compound  case  functional  remark  result
rearranged OH-terminated amorphous SiO2 after adsorption of 5.5 HF/nm²  in-plane supercell area: 1.45 nm2  r2SCAN+rVV10  a rebuilt layer, which a real surface needn't reach; from a provisional projection; one patch of a glass that a learned potential made  ⟨ICOHP⟩ of intact O–Si back bonds, before modification, surface O sites taking up 1 added H -8.93 eV; mean ICOHP of remaining oxygen–silicon back bonds after the modification at surface O attached to 1 added H -9.26 eV
Si(100)-(2×1) surface with every dimer terminated by one H per atom, loaded with 3.4 HF/nm²  in-plane supercell area: 1.18 nm2  r2SCAN+rVV10  a rebuilt layer, which a real surface needn't reach; from a provisional projection  mean ICOHP before the modification step for the back bonds to silicon that remain intact, at a lifted surface silicon atom bonded to 3 of the added fluorine atoms -5.06 eV; modified-surface mean ICOHP for the intact backbonds to Si at a lifted surface Si atom that binds 3 of the introduced F atoms -6.12 eV
rearranged form of bare C54-TiSi2(001), after adsorbing 11.5 Cl per nm²  in-plane supercell area: 1.57 nm2  r2SCAN+rVV10  a rebuilt layer, which a real surface needn't reach; from a provisional projection  ⟨ICOHP⟩ of intact Ti–Si back bonds before modification (lifted surface Ti bearing 5 added Cl) -2.27 eV; avg. intact Ti-Si back-bond ICOHP (after modification, lifted surface Ti bonded to 5 added Cl) -2.64 eV
initially bare Si0.5Ge0.5(100), with buckled dimers (p(2×2)), after adsorbing 6.5 HF per nm²  in-plane supercell area: 1.23 nm2  r2SCAN+rVV10  a rebuilt layer, which a real surface needn't reach; from a provisional projection; one random arrangement of the alloy  mean ICOHP before the modification step for the back bonds to silicon that remain intact, at a lifted surface silicon atom bonded to 3 of the added fluorine atoms -5.91 eV; modified-surface mean ICOHP for the intact backbonds to Si at a lifted surface Si atom that binds 3 of the introduced F atoms -6.32 eV